[DFT-r2SCAN] Pb4SnS5 (Immm, #71), substitutional Li on the Pb site (Li_Pb) (site 2 of 2), 25% Li-doped: unit-cell parameter a = 4.030 Å, unit-cell parameter b = 5.794 Å, cell parameter along the c axis = 20.68 Å, average of the 6 shortest interatomic distances from the doping site = 2.833 Å, relative change in mean atomic volume = -8.023 %
[DFT-PBEsol] In2AlAsSb2 (P3m1, #156), neutral vacant In site (Va_In) (next to 1 As and 3 Sb), biaxial ε∥ = +2%, (0001) plane in the ordered lattice's basis, cell size 24 atoms, μi at pure-element values (remark: doubtful): formation energy E_f = 2.32 eV
[DFT-PBEsol] magnesium antimonate(100) surface (P42/mnm, #136), 4.7 Å thick: surface energy γ = 1.30 J m⁻²
[DFT-PBEsol] Ti2VW3N6 (Imm2, #44) (remark: doubtful: it includes the strain energy of another functional's geometry): ΔH_mix relative to VWN2 (Imm2) and TiWN2 (Imm2) = -5.804 meV per atom
[DFT-PBEsol] PbCl2-type ThS2 (Pnma), (001) surface, 12.8 Å film: ionization energy = 5.17 eV
[DFT-r2SCAN] ordered In0.75Ga0.25P (P-43m, #215), substitutional Pb on the Ga site (Pb_Ga), 1-in-4 replacement: energy of substitution = 1.83 eV
[DFT-r2SCAN] Ge5Si2C (P3m1, #156): density of electronic states g(E) within roughly 0.4 eV on either side of the Fermi level = 0.079 states/eV per atom
[DFT-PBE] Ca2NI(11-20) surface (R-3m, #166), 5.6 Å thick (remark: doubtful: it includes the strain energy of another functional's geometry): surface energy γ = 0.61 J m⁻²
[HSE03] dithallium oxide (R-3m, #166), free-standing 2D crystal, number of layers: 3: computed bandgap = 1.11 eV
[r2SCAN+rVV10] SnGe2SSe2(11-20) surface (P3m1, #156), 7.9 Å thick: ionization energy = 4.94 eV
[DFT-PBEsol] Mg2Zn2STe3(010) surface (Cm, #8), 8.5 Å thick: ionization energy = 5.65 eV
[DFT (LDA)] RbGaF4(100) surface (I-4m2, #119), 11.1 Å thick: mean nearest-neighbor separation = 1.969 Å, slab thickness d between the centres of the outermost atoms = 10.02 Å, shortest interatomic distance = 1.806 Å